Formula  Symmetry  Theory  Reflectance at 589 nm [%]  Optical constant n at 589 nm  Optical constant n at 193 nm
MnFe4Pd2Ni intermetallic  P4/mmm  r2SCAN meta-GGA  59.82  2.973  1.107